First-principles data

compound & space group & case & functional & remark & result \\
\hline
alpha-Al$_{2}$O$_{3}$ & - & Hf-Si pair ($\mathrm{Hf_{Al}}$–$\mathrm{Si_{Al}}$), lowest-energy configuration for each charge state & HSE06 hybrid DFT & not checked against measurements & thermodynamic transition level ε(0/-2) relative to the valence band maximum at a hydrostatic volumetric strain of -1.5% 7.516 eV; thermodynamic transition level ε(0/-2) relative to the valence band maximum at a hydrostatic volumetric strain of +1.5% 7.281 eV; CTL (0/-2) referenced to the valence band edge, -2% in-plane biaxial strain on (001) 7.770 eV; CTL (0/-2) referenced to the valence band edge, +2% in-plane biaxial strain on (001) 6.822 eV; thermodynamic transition level (0/-2) relative to the valence band maximum, uniaxial stress along [100] giving -1% strain, energetically preferred orientation 7.461 eV; thermodynamic transition level (0/-2) relative to the valence band maximum, uniaxial stress along [100] giving +1% strain, energetically preferred orientation 7.295 eV \\
beta-Ga$_{2}$O$_{3}$ & C2/m & Fe-Si pair ($\mathrm{Fe_{Ga}}$–$\mathrm{Si_{Ga}}$), lowest-energy configuration for each charge state & HSE06 hybrid DFT & the pair may not be bound; the supercell may bias an open shell's anisotropy; its two charges lie on unlike sites or axes; not checked against measurements & thermodynamic transition level ε(+2/+1) relative to the valence band maximum at a hydrostatic volumetric strain of -1.5% 0.440 eV; thermodynamic transition level ε(+2/+1) relative to the valence band maximum at a hydrostatic volumetric strain of +1.5% 0.360 eV; CTL (+2/+1) referenced to the valence band edge, -2% in-plane biaxial strain on (001) 0.513 eV; CTL (+2/+1) referenced to the valence band edge, +2% in-plane biaxial strain on (001) 0.206 eV; Fermi level above E$_{V}$ at which the stable charge state changes between +2 and +1, at -1% strain under uniaxial stress along [100] 0.439 eV; Fermi level above E$_{V}$ at which the stable charge state changes between +2 and +1, at +1% strain under uniaxial stress along [100] 0.360 eV \\